DFT results

[DFT-HSE06] rhombohedral Li2TaBiO6 (No. 146): calculated min. direct gap = 3.176 eV, median of the optical transition energies = 7.524 eV